DFT results

[AK13] Sc2SrO4 in Cmcm: average ε∞ = 4.172, orientationally averaged refractive index in the long-wavelength limit = 2.042